{"formula": "Mn2SeSO8", "sg": "Amm2, orthorhombic", "xc": "BLYP+U", "remark": "doubtful: it includes the strain energy of another functional's geometry", "mixing energy relative to MnSO4 and MnSeO4 in the Cmcm structure [meV per atom]": 6.711}